Formula & Case & Method & Remark & Mean length of the bonds involved in the stretch [angstrom] \\
\hline
bare Rh(111) & band of the Rh-F stretch of F bonded to Mo and Rh (mixed with the skeletal bend at Mo bonded to five F and three Rh; 2 modes per cell) at the reacting site after the step MoF6 → MoF5* + F*, 1.0 nm² cell & DFT (PBEsol) & the product may have lower forms & 2.199 \\
bare buckled-dimer Si(100)-p(2×2) surface & band of the Si-Cl stretch of Cl bonded to Si (one mode per cell) at the reacting site after the step SiMe3Cl → SiMe3* + Cl*, 1.2 nm² surface cell & rev-vdW-DF2 & the product may have lower forms & 2.111 \\